Simulation summary

According to MACE-MPA-0 (machine-learned potential), AuBa₂P in R-3m, #166 has a ΔEf of -0.9 eV per atom.
According to DFT (PBEsol), CsGdO₂ in P6₃/mmc, #194 has a ΔEf of -2.7 eV per atom.
According to PET-OMat-S (machine-learned potential), TiRuPdGa in I-4m2 has a ΔEf of -0.6 eV per atom.
At the r2SCAN meta-GGA level, InBPSb in R3m shows a ΔEf of 0.0 eV per atom.
At the PET-MAD-S 1.6 (machine-learned potential) level, Mg2La2Au2Si3Ge in C2 shows a ΔEf of -0.7 eV per atom.
According to revTPSS, CaCs₂S₂ in Ibam, #72 (remark: doubtful: it includes the strain energy of another functional's geometry) has a ΔEf of -1.5 eV per atom.
According to rMS-RPBEl, ScTiAu2 in Pmma (remark: doubtful: it includes the strain energy of another functional's geometry) has a ΔEf of -0.7 eV per atom.
At the MS2 level, BeCsF₅Mg in P1, #1 (remark: doubtful: it includes the strain energy of another functional's geometry) shows a ΔEf of -3.2 eV per atom.
According to PET-OMat-S (machine-learned potential), TaNb3C2As2 in P3m1 has a ΔEf of -0.6 eV per atom.
According to optB86b-vdW, YZr₂ in R-3m, #166 has a ΔEf of 0.1 eV per atom.
At the r2SCAN meta-GGA level, CaCs₂F₂H₂ in I4/mmm, #139 shows a ΔEf of -2.0 eV per atom.
According to rSCAN, Al₅Ni₄Pt in P4/mmm, #123 has a ΔEf of -0.7 eV per atom.
According to r2SCAN meta-GGA, HfS₄Se₄Sn₃ in P3m1, #156 (remark: doubtful: it includes the strain energy of another functional's geometry) has a ΔEf of -0.7 eV per atom.
At the HSE06 hybrid DFT level, MgRuAs in P-62m (remark: doubtful: it includes the strain energy of another functional's geometry) shows a ΔEf of -0.5 eV per atom.
According to DFT-LDA, GePbS₆Se₂Zr₂ in Cm, #8 has a ΔEf of -1.1 eV per atom.
At the DFT-LDA level, Hf3C2N in I4/mmm shows a ΔEf of -1.5 eV per atom.